DFT results

* Cu4Mo5O17 (P-1), holes: r2SCAN with spin–orbit coupling (remark: The undoped crystal's own electrons and holes change the coefficient by 10 μV/K or more up to 10¹⁸ per cm³ at 600 K and up to 10²⁰ at 900 K, and the second set's often at heavier doping and lower temperature too. Those values, of which some even have their sign reversed, hang on the gap, and on giving electrons and holes the same relaxation time. r2SCAN usually makes a gap too narrow. HSE06 gives these bands a gap of 1.66 eV; The holes are so heavy that they may hop rather than move in bands, which the calculation assumes) absolute Seebeck coefficient S(T = 300 K) at doping level N = 1e+18 cm⁻³ 667 uV/K, absolute Seebeck coefficient S(T = 300 K) at doping level N = 1e+19 cm⁻³ 469 uV/K, absolute Seebeck coefficient S(T = 300 K) at doping level N = 1e+20 cm⁻³ 272 uV/K, absolute Seebeck coefficient S(T = 300 K) at doping level N = 1e+21 cm⁻³ 91 uV/K
* WAl₄ (Cm), temperature: 600 K: r²SCAN phonon frequency below which 50% of the heat is carried 65 cm⁻¹, phonon frequency below which 90% of the heat is carried 181 cm⁻¹